{"formula": "SrGe2I5Br", "sg": "Cm", "xc": "r2SCAN+rVV10", "E_form [eV/atom]": -1.12}
{"formula": "HgMgTe2", "sg": "C2/c", "xc": "PBEsol+D3(BJ)", "remark": "doubtful: it includes the strain energy of another functional's geometry", "E_form [eV/atom]": -0.33}
{"formula": "Zn2SiF8", "sg": "C2/m", "xc": "PBEsol", "E_form [eV/atom]": -2.65}
{"formula": "Ni2YLaO5", "sg": "Pm", "xc": "r2SCAN", "E_form [eV/atom]": -2.56}
{"formula": "ZrRbKCl4Br2", "sg": "I-4", "xc": "HSE06", "E_form [eV/atom]": -2.01}
{"formula": "IrMn2Hf3", "sg": "P4/mmm", "xc": "r2SCAN", "E_form [eV/atom]": -0.38}
{"formula": "AuPd2Sr2Ba2", "sg": "R3m", "xc": "PBEsol", "E_form [eV/atom]": -0.45}
{"formula": "In6Rh4Sc3Hf3", "sg": "Amm2", "xc": "PET-OMat-S (machine-learned potential)", "E_form [eV/atom]": -0.62}
{"formula": "ZnSnHfN", "sg": "Cmcm", "xc": "HSE06", "E_form [eV/atom]": -0.24}
{"formula": "Zn2Au2CaSr", "sg": "P-3m1", "xc": "PBEsol", "E_form [eV/atom]": -0.56}
{"formula": "Al5Sc3Y16O36", "sg": "P1", "xc": "r2SCAN", "E_form [eV/atom]": -3.71}
{"formula": "Ga3Al2P2Sb3", "sg": "R3m", "xc": "PBEsol", "E_form [eV/atom]": -0.19}
{"formula": "NbRbI4Cl2", "sg": "P-1", "xc": "PET-OMAD-S (machine-learned potential)", "E_form [eV/atom]": -1.07}
{"formula": "Mo2NbSSe5", "sg": "Cm", "case": "2D sheet, 1 monolayer", "xc": "r2SCAN+rVV10", "remark": "doubtful: it includes the strain energy of another functional's geometry", "E_form [eV/atom]": -0.81}
{"formula": "In2MgS2Te2", "sg": "C2", "xc": "PBEsol", "E_form [eV/atom]": -0.60}
{"formula": "PtTiZr4", "sg": "Amm2", "xc": "r2SCAN", "E_form [eV/atom]": -0.33}
{"formula": "Mg2YAg", "sg": "F-43m", "xc": "r2SCAN+D3(BJ)+SOC", "remark": "doubtful: it includes the strain energy of another functional's geometry", "E_form [eV/atom]": -0.19}
{"formula": "BeSrSbH", "sg": "P3m1", "xc": "HSE06", "E_form [eV/atom]": -0.70}
{"formula": "ReCs2FBr5", "sg": "I4mm", "xc": "SevenNet-l3i5 (machine-learned potential)", "remark": "not the ground state", "E_form [eV/atom]": -1.35}
{"formula": "Ga2NiIr2Ti3Si", "sg": "Amm2", "xc": "LDA", "E_form [eV/atom]": -0.82}
{"formula": "Al2CuCo2", "sg": "I4/mmm", "xc": "rMS-RPBEl", "remark": "doubtful: it includes the strain energy of another functional's geometry", "E_form [eV/atom]": -0.29}
{"formula": "Pb2CdSeTe2", "sg": "P3m1", "xc": "PBEsol", "E_form [eV/atom]": -0.38}
{"formula": "scheelite-type lead molybdate", "xc": "AM05", "remark": "doubtful: it includes the strain energy of another functional's geometry", "E_form [eV/atom]": -1.79, "experiment": "formation enthalpy -1051.9 kJ/mol (wulfenite, 298.15 K)"}
{"formula": "Ti6TaMoCu4", "sg": "I4/mmm", "xc": "r2SCAN", "E_form [eV/atom]": -0.03}